DFT results

Compound  Symmetry  Case  Theory  Remark  Theoretical energy band gap [eV]
NiSrF4(0 1 0) surface  Cmc2_1  thickness t = 14.3 Å  HISS  not the ground state  7.0